We ran PBEsol on a sheet of PdTaNbS6 and found that its electron work function is 5.70 eV. When intermetallic Ag2CuSn (Pmm2) (-0.5% uniaxial strain along [001]) is calculated with PBEsol, the V/N is 16.8 Å3/atom. When MnPdPtNi (Pmmm) is calculated with PBE, the longest center-to-vertex distance in the Pt coordination polyhedron is 2.738 angstrom. When ThPtSn (F-43m) is calculated with PBEsol, the V/N is 25.5 Å3/atom.